monoclinic Mg2NiO3 (space group C2/m, no. 12) by r2SCAN+U => magnetization M 0.00 μ_B/atom